Simulation summary

crystal	symmetry	system	functional	remark	result
RePtFe2	C2/m	-	r2SCAN	not the ground state; doubtful	near-Fermi-level density of states (DOS, window half-width ≈ 0.4 eV) 0.890 states/eV per atom; spin polarization ratio near the Fermi energy -11.50 %; maximum spin magnetic moment on a single atom 2.192 μB
Al9NiPt5	P3m1	-	r2SCAN	-	near-Fermi-level density of states (DOS, window half-width ≈ 0.4 eV) 0.192 states/eV per atom
TaBiO4 (010)	Cm	7.9 Å slab	WC	doubtful: it includes the strain energy of another functional's geometry	surface energy per unit area 0.59 J/m2
MoNa2F6	P-31m	neutral molybdenum-on-sodium antisite, pure-element reservoirs, 27-atom supercell	r²SCAN+D3(BJ)-ATM	doubtful: it includes the strain energy of another functional's geometry	defect formation enthalpy ΔH_f 3.38 eV